First-principles data

Calculations on the Ti_La defect in K3LaF6 in C2/m (site fraction 1/4) with GGA-PBEsol yield a lattice constant a of 11.36 Å, a lattice parameter b of 6.522 Å, a lattice parameter c of 6.447 Å, a mean dopant–neighbour distance over the 6 closest atoms of 1.984 Å and a change in average atomic volume of -4.039 %.

Calculations on TiPt2Zn2 in C2/m with r²SCAN yield an atomic volume of 14.6 Å³ per atom.

Calculations on FeZn2Ga6 in P-62m with PET-OMat-S (machine-learned potential) yield a formation energy of 0.00 eV per atom.

With GGA-PBEsol, we obtain for the (101) surface of RbCo2Se2 in I4/mmm (7.4 Å film) a net spin moment of 0.00 μ_B/atom.

Calculations on the Sn_Si defect in NiSiP2 in P3m1 (11.1% Sn doping) with HSE (remark: doubtful: the cell isn't fully relaxed) yield a D(E) averaged from about 0.4 eV below to about 0.4 eV above E_F of 0.199 states/eV per atom.

Calculations on the neutral Vac_In defect (site 1 of 2) in Co3Ni3In2 in Amm2 (32 atoms/cell) with r²SCAN yield an average outward breathing displacement of the defect's nearest neighbours of -0.104 Å and a displacement d_max of the most displaced host atom of 0.157 Å.

Calculations on As substituting for Al in MnFe2Al in I4/mmm (1 in 8) with GGA-PBEsol yield a lattice constant a of 3.955 Å, a lattice parameter c of 5.619 Å, a mean dopant–neighbour distance over the 8 closest atoms of 2.384 Å and a change in average atomic volume of 0.344 %.

With r²SCAN, we obtain for TaRh2 in Cmmm a D(E) averaged from about 0.2 eV below to about 0.2 eV above E_F of 0.453 states/eV per atom.